Computed values

When cotunnite-type SrH2 (space group Pnma) is calculated with derived from diffusion Monte Carlo on cohesion (with LDA's fixed nodes) and from the RPA on formation and cohesion (on r2SCAN's orbitals), the RPA underbinding in the cohesive energy is 0.09 eV per atom.